- ordered Cd<sub>0.8</sub>Hg<sub>0.2</sub>Se (R3m, #160), at 4 GPa: GGA-PBEsol lowest optical phonon at the zone centre (negative if imaginary) 13.80 cm⁻¹